Mo2C (space group P-3m1) by BEEF-vdW => lowest optical phonon at the zone centre (negative if imaginary) 189.1 cm⁻¹
CaCdZn$_{2}$S$_{4}$ (space group #38) by vdW-DF2 => lowest optical phonon at the zone centre (negative if imaginary) 48.53 cm⁻¹
ordered In$_{0.75}$Ga$_{0.25}$Se$_{0.5}$S$_{0.5}$ (space group #8) by rVV10 => lowest optical phonon at the zone centre (negative if imaginary) 37.89 cm⁻¹
Cd5HgSe3Te3 (space group P3m1) by PET-MAD-S 1.6+D3(BJ) (machine-learned potential) => lowest optical phonon at the zone centre (negative if imaginary) 13.08 cm⁻¹, mean lattice thermal conductivity at 300 K 1.242 W/(m K), lattice thermal conductivity across the c axis at 300 K 1.308 W/(m K), lattice thermal conductivity along the c axis at 300 K 1.110 W/(m K), mean lattice thermal conductivity at 300 K with a single isotope of each element 1.249 W/(m K)